Calculated properties

Calculations on ScMnGe (I4/mmm) with HSE06 (remark: doubtful: the cells may be in different spin or electronic states, so their differences needn't come from the stated change) yield a DOS near EF (about ±0.2 eV) of 0.510 states/eV per atom, a spin polarisation near the Fermi level of -18.94 % and a maximum spin magnetic moment on a single atom of 3.618 μB.

Calculations on the (11-20) surface plane of V2CSn MAX phase (P63/mmc) (6.2 Å thick film) with r2SCAN+D3(BJ)-ATM+SOC yield a DOS near EF (about ±0.2 eV) of 0.805 states/eV per atom.

With MS0, we obtain for B19 TiPt (Pmma) a DOS near EF (about ±0.2 eV) of 0.834 states/eV per atom and an average vF of 3.739 10⁵ m/s.

With mBEEF, we obtain for the (110) surface of CrB-type YGe (Cmcm) (7.9 Å film) a DOS near EF (about ±0.2 eV) of 0.809 states/eV per atom.

Calculations on the (001) surface of Sc2ZrN3 (Immm) (19.1 Å film) with r2SCAN+D3(BJ) yield a DOS near EF (about ±0.2 eV) of 0.237 states/eV per atom.

With HISS+SOC, we obtain for the (1 0 0) surface plane of BaMgAgGe2 (I-4m2) (9.0 Å thick film) a DOS near EF (about ±0.2 eV) of 0.342 states/eV per atom.

Calculations on the (0 1 0) surface plane of Y2Ni2Ga (Immm) (7.9 Å thick film) with r2SCAN+rVV10 yield a DOS near EF (about ±0.2 eV) of 0.843 states/eV per atom.

With PBEsol, we obtain for a thin (0001)-oriented layer of Pt2Cu (thickness ≈ 13 Å, Au substituted for the outermost Pt) a DOS near EF (about ±0.2 eV) of 0.571 states/eV per atom.

With PBEsol+SOC, we obtain for a thin (101)-oriented layer of NbPd (thickness ≈ 9 Å, indexed as {111} in the underlying cubic cell, Mn substituted for the outermost Nb) a DOS near EF (about ±0.2 eV) of 0.950 states/eV per atom, a maximum spin magnetic moment on a single atom of 3.858 μB and a largest absolute orbital contribution to an atom's magnetic moment of 0.009 μB.

Calculations on MnFe3Co (Cm) with r²SCAN yield a DOS near EF (about ±0.2 eV) of 0.515 states/eV per atom, a spin polarisation near the Fermi level of -47.13 % and a maximum spin magnetic moment on a single atom of 3.507 μB.

Calculations on Mg4Y5Zn (P4/mmm) with r²SCAN yield a DOS near EF (about ±0.2 eV) of 1.086 states/eV per atom.

With r²SCAN, we obtain for CuIn (P6/mmm) a DOS near EF (about ±0.2 eV) of 0.316 states/eV per atom.

With PBEsol, we obtain for a thin (110)-oriented layer of NiAl5 (thickness ≈ 8 Å, Ti substituted for the outermost Al) a DOS near EF (about ±0.2 eV) of 0.980 states/eV per atom, a spin polarisation near the Fermi level of -6.14 % and a maximum spin magnetic moment on a single atom of 0.296 μB.

With LDA, we obtain for the (1 1 0) surface plane of AuSb (Fm-3m) (8.0 Å thick film) (remark: doubtful) a DOS near EF (about ±0.2 eV) of 0.519 states/eV per atom.

Calculations on the (11-20) surface plane of V2CGe MAX phase (7.4 Å thick film) with HSE06 yield a DOS near EF (about ±0.2 eV) of 0.417 states/eV per atom.

Calculations on the (0001) surface of MgAg3Ga3 (R-3) (10.4 Å film) with r²SCAN (remark: doubtful) yield a DOS near EF (about ±0.2 eV) of 0.314 states/eV per atom.

Calculations on Zr3Se2 (I4/mmm) with HSE06 yield a DOS near EF (about ±0.2 eV) of 0.259 states/eV per atom.

With BEEF-vdW, we obtain for Y4InSe3 (I4/mmm) a DOS near EF (about ±0.2 eV) of 0.293 states/eV per atom.

With LDA, we obtain for the (110) surface of Mo3Cr4 (I4/mmm) (8.4 Å film) a DOS near EF (about ±0.2 eV) of 1.020 states/eV per atom.

With r²SCAN, we obtain for the (0 1 0) surface plane of Y3Si (Pnma) (13.6 Å thick film) a DOS near EF (about ±0.2 eV) of 1.078 states/eV per atom.

Calculations on a thin (100)-oriented layer of CaCu9Cd2 (thickness ≈ 8 Å, Ag substituted for the outermost Cd) with SG4 yield a DOS near EF (about ±0.2 eV) of 0.386 states/eV per atom.

With LDA, we obtain for UCuGe (P-6m2) a DOS near EF (about ±0.2 eV) of 2.864 states/eV per atom, an average vF of 0.822 10⁵ m/s, a spin polarisation near the Fermi level of 66.71 % and a maximum spin magnetic moment on a single atom of 1.807 μB.

Calculations on the (1 0 0) surface plane of CaLa2Ni2 (Cmmm) (6.2 Å thick film) with PBEsol yield a DOS near EF (about ±0.2 eV) of 1.069 states/eV per atom.

Calculations on Ta6CrRu (I4/mmm) with HSE06 yield a DOS near EF (about ±0.2 eV) of 0.497 states/eV per atom.

Calculations on the (001) surface of YRu4P2 (P42/mnm) (5.6 Å film) with vdW-DF2 yield a DOS near EF (about ±0.2 eV) of 1.190 states/eV per atom.

Calculations on the (0 1 0) surface plane of IrCo5 (Cm) (3.8 Å thick film) with PBEsol yield a DOS near EF (about ±0.2 eV) of 1.290 states/eV per atom, a spin polarisation near the Fermi level of -58.65 % and a maximum spin magnetic moment on a single atom of 1.965 μB.

Calculations on the (1 1 0) surface plane of LuZn2 (Imma) (7.3 Å thick film) with r²SCAN yield a DOS near EF (about ±0.2 eV) of 0.532 states/eV per atom.

Calculations on HfCoAl (P-62m) with HSE06 yield a DOS near EF (about ±0.2 eV) of 0.504 states/eV per atom.

With HSE03, we obtain for a (101) film of YNi2Cu4 (about 8 Å thick (on the ordered crystal's own axes), with Ag for the outermost Cu) a DOS near EF (about ±0.2 eV) of 0.385 states/eV per atom.

Calculations on the (1 1 1) surface plane of Ir2Si (Fm-3m) (12.9 Å thick film) with HSEsol yield a DOS near EF (about ±0.2 eV) of 0.548 states/eV per atom.

With PBEsol, we obtain for the (1 0 1) surface plane of MoCuAl4 (P4/mmm) (13.5 Å thick film) (remark: doubtful: the cells may differ in a second way, such as a distortion that only some of them made, so their differences needn't come from the stated change) a DOS near EF (about ±0.2 eV) of 0.534 states/eV per atom.

With LDA, we obtain for a sheet of LaGeI (P-3m1) (2 layers) (remark: doubtful) a DOS near EF (about ±0.2 eV) of 0.298 states/eV per atom.